Calculated properties

MACE-MPA-0 (machine-learned potential) gives Sc6Zn4CdSi in Cmmm an energy of formation of -0.41 eV/atom.

r²SCAN predicts that Ni substituting for Pd in Nb6VPd in I4/mmm (1 in 4) has a lattice constant a of 4.594 Å, a lattice constant c of 12.85 Å, a mean distance from the doped site to its 8 nearest neighbours of 2.747 Å and a change in volume per atom of -0.756 %.

r2SCAN+SOC predicts that a (10-10)-oriented surface of La3IrPd2Sn3 in P-62m (d_slab = 6.5 Å) has a work function of 2.60 eV.

r²SCAN predicts that a (11-20)-oriented surface of CrCdO6I in P312 (d_slab = 5.1 Å) (remark: not the ground state) has a surface energy of 0.57 J/m2.

r²SCAN predicts that a (010)-oriented surface of YCuO3 in Pbcm (d_slab = 18.2 Å) has an electron affinity of 4.84 eV.

r²SCAN gives Cs2NiPo2 in Immm a calculated band gap of 0.53 eV.

PBEsol+DMFT gives CaMnP2O7 (calcium manganese diphosphate) in P-1 a largest lasting moment of a d shell in the paramagnet of 4.873 μB and a largest instantaneous moment of a d shell of 4.885 μB.

LDA predicts that Pb substituting for In (site 2 of 4) in In4AlAs3Sb2 in P1 (1 in 12) has a calculated gap between filled and empty levels of 0.000 eV.

HSEsol gives the (111) surface of CuSn2 in Fm-3m (18.5 Å film) a work function of 4.31 eV.

rev-vdW-DF2 predicts that a lutetium substitutional on titanium (Lu_{Ti}) in Ti2Rh in I4/mmm (1 out of 18) has a density of states within about 0.4 eV of the Fermi level of 0.735 states/eV per atom.

HISS gives Zr2Co3Al in P6_3/mmc (remark: doubtful: the average over energy may be far from the value at the Fermi level itself, and can even change the other way) a density of states within about 0.4 eV of the Fermi level of 0.451 states/eV per atom.

GGA-PBEsol gives a neutral cobalt-on-zirconium antisite (Co_{Zr}) in Sc2ZrCo3 in P-3m1 (36-atom simulation cell) a density of states within about 0.4 eV of the Fermi level of 0.675 states/eV per atom, a spin polarisation near the Fermi level of -0.09 %, a net spin moment of the cell of 8.853 μB and a largest spin moment on one atom of 1.636 μB.

optPBE-vdW predicts that a neutral hafnium vacancy (V_{Hf}) (site 2 of 2) in Hf3Si in I4/mmm (36-atom simulation cell) has a density of states within about 0.4 eV of the Fermi level of 0.873 states/eV per atom.

r²SCAN gives a neutral Ta vacancy in ScZrTaO6 in P42nm (36-atom cell) a mean outward shift of the defect site's first shell of neighbours of 0.282 Å and a largest shift of a host atom of 0.842 Å.

EV93 predicts that a (100)-oriented surface of Ag3Te in I4/mmm (d_slab = 8.5 Å) has a density of states within about 0.2 eV of the Fermi level of 0.093 states/eV per atom.

r2SCAN+D3(BJ)-ATM gives a (10-10)-oriented surface of Hg2NbF6 in P-31m (d_slab = 17.3 Å) a density of states within about 0.2 eV of the Fermi level of 0.103 states/eV per atom.